Within ωB97M-V//ωB97X-D3(BJ), the gas-phase dissociation PMe2(NEt2)⁺ → PMe(NEt2)⁺ + CH3 (remark: not checked against measurements) is found to have a dissociation energy at 0 K of 1.91 eV.
the gas-phase dissociation GaH3(thf)⁺ → GaH3 + THF⁺ (thf: tetrahydrofuran) was studied in ωB97M-V//ωB97X-D3(BJ) (remark: not checked against measurements), where its dissociation energy at 0 K equals 1.24 eV.
the gas-phase dissociation RhMeF2⁺ → RhF2 + CH3⁺ was studied in ωB97M-V//ωB97X-D3(BJ) (remark: not checked against measurements), where its dissociation energy at 0 K equals 1.45 eV.
Within ωB97M-V//ωB97X-D3(BJ), the gas-phase dissociation MoF2(NH2)⁻ → MoF(NH2) + F⁻ (remark: not checked against measurements; a ground state's spin is unsure) is found to have a dissociation energy at 0 K of 2.96 eV.
Within ωB97M-V//ωB97X-D3(BJ), the unimolecular decomposition ReOCl$_{3}$⁻ → O + ReCl$_{3}$⁻ in vacuum (remark: not checked against measurements; a ground state's spin is unsure) is found to have a dissociation energy at 0 K of 6.43 eV.
Within ωB97M-V//ωB97X-D3(BJ), the gas-phase dissociation GaMe2Cl⁻ → GaMeCl + CH3⁻ (remark: not checked against measurements) is found to have a dissociation energy at 0 K of 3.55 eV.
the reaction InBr$_{3}$(CO)⁺(g) → InBr$_{2}$(CO)⁺(g) + Br(g) was studied in ωB97M-V//ωB97X-D3(BJ) (remark: not checked against measurements), where its dissociation energy at 0 K equals 0.79 eV.
Within ωB97M-V//ωB97X-D3(BJ), the gas-phase dissociation Ru(allyl)Cl(CO)3⁻ (rearranged) → RuCl(CO)3⁻ + allyl (remark: not checked against measurements) is found to have a dissociation energy at 0 K of 1.05 eV.
the gas-phase dissociation SnCl4(NCMe)⁻ (in loosely held pieces) → SnCl3(NCMe)⁻ (as loosely held pieces) + Cl (NCMe: acetonitrile) was studied in ωB97M-V//ωB97X-D3(BJ) (remark: not checked against measurements), where its dissociation energy at 0 K equals 1.82 eV.
the GeH$_{2}$I + H⁺ dissociation channel of isolated GeH$_{3}$I⁺ was studied in ωB97M-V//ωB97X-D3(BJ) (remark: not checked against measurements), where its dissociation energy at 0 K equals 7.63 eV.